Q: What does PBEsol give for TiTaMnIr(110) surface (F-43m, no. 216) (8.7 Å thick film) (remark: doubtful)?
A: The magnetization M is 0.03 μB/atom.

Q: What does LDA give for a Sb(Se) center in 2H-TaSe2 (6.25% Sb doping) (remark: doubtful: the cells may differ in a second way, such as a distortion that only some of them made, so their differences needn't come from the stated change)?
A: The density of electronic states g(E) within roughly 0.4 eV on either side of the Fermi level is 0.690 states/eV per atom.

Q: What does HSE06 give for a Ga(Pd) center (11-fold site) in Pd2Si (P31m, no. 157) (on 1 of 18 sublattice sites) (remark: doubtful: it includes the strain energy of another functional's geometry)?
A: The ΔE_sub is 1.44 eV.

Task: estimate the r2SCAN result for PbSnSe2(100) surface (P4/nmm, no. 129) (4.4 Å thick film).
Answer: E_vac − E_CBM 3.39 eV